Calculated properties

## BrCl3Se2Sr4 (space group Cm)
DD-r2SCANH results
computed E_gap: 5.71 eV